substitutional Sn on Ru sites at the Σ3 (111)[1-10] STGB in CsCl-structured RuAl, areal solute density 1.62 atoms/nm²
functional: RPBE
remark: not checked against measurements; the solute's site lies off the boundary plane
segregation energy from the same sort of site in bulk RuAl (negative if bound) (most stable site): -0.11 eV